{"compound": "Pd cluster with 2 atoms on Cu(111)", "system": "lowest-energy structure lying parallel to the surface", "method": "r2SCAN+rVV10", "shortest Pd-Pd bond length in the cluster [Å]": 2.69, "min. distance to a surface copper atom [Å]": 2.45, "sum of the Bader charges of the cluster atoms [e]": -0.38, "net Hirshfeld spin moment of the cluster [μB]": 0.0, "cluster–support adhesion energy, E_adh (gas-phase cluster fixed in the adsorbed geometry as reference, positive for binding) [eV]": 6.09}